Within r²SCAN, interstitial C in 4H-SiC (P63mc) (4H polytype, charge -2, C1 symmetry) is found to have a C–C bond length at the defect of 1.472 Å and a net μ$_{spin}$ of 0 μB.